Simulation summary

| compound | space group | case | functional | remark | result | measured |
|---|---|---|---|---|---|---|
| zinc-blende beryllium selenide | F-43m | Sn replacing Be, substitution level 1/16 | GW (G₀W₀@r2SCAN) | doubtful | theoretical widest gap near the Fermi level 1.635 eV | undoped BeSe (F-43m): band gap 4.2 eV |
| AgRuF$_{6}$ | P-31c | Ir replacing Ru, substitution level 1/6 | r2SCAN | doubtful | substitution energy 2.04 eV | - |
| Ga$_{2}$Hf | Cmmm | neutral antisite Hf on the Ga sublattice (site 3 of 3), supercell size: 36 atoms, chemical potential limit: Hf-rich | PBEsol | - | formation energy 0.42 eV | - |
| Cu$_{2}$AgNi | R3m | - | r2SCAN | doubtful | net magnetic moment 0.08 μB/atom | - |
| Fe3Al | Fm-3m | - | WC | - | density of states within about 0.4 eV of the Fermi level 1.051 states/eV per atom; spin polarisation near the Fermi level -30.64 %; largest spin moment on one atom 2.325 μB | ordered moment 2.14 μB (D03, for Fe, the other Fe site, not Fe1) |
| TiIrZnGa | F-43m | (110) surface, 8.6 Å film | r2SCAN+SOC | - | work function 4.52 eV | - |
| InFrO$_{2}$ | I-42d | - | HSE06 | - | volume 22.0 Å³/atom | - |
| Pb$_{3}$S$_{2}$Se | P4/mmm | - | DD-r2SCANH | - | theoretical widest gap near the Fermi level 0.829 eV; theoretical gap between filled and empty levels 0.829 eV | - |
| SnSc$_{2}$Mg | P4/mmm | neutral antisite Mg on the Sc sublattice, cell size N$_{atoms}$ = 32 | r2SCAN | - | mean outward shift of the defect site's first shell of neighbours -0.018 Å; largest shift of a host atom 0.080 Å | - |
| PtPdNi2 | P4mm | Fe substituting for Ni (next to 8 Ni and 4 Pt), 1 in 16 | r2SCAN | - | density of states within about 0.4 eV of the Fermi level 0.976 states/eV per atom; spin polarisation near the Fermi level -55.17 %; net spin moment of the cell 19.57 μB; largest spin moment on one atom 3.307 μB | - |
| tetragonal CeC2 | I4/mmm | (110) surface, 10.5 Å film | r2SCAN+D4 | - | surface energy 0.93 J/m2 | - |
| Al$_{4}$Mo | Cm | Zn replacing Al (site 1 of 7), substitution level 1/24 | WC | - | density of states within about 0.4 eV of the Fermi level 0.407 states/eV per atom | - |